Computed values

When phosphorus hopping between interstitial positions in ordered zinc-blende InGaAs2 in P-4m2 (singly positive) is calculated with HSE06 hybrid DFT, the migration energy for two-dimensional diffusion in the (0 0 1) plane is 0.84 eV.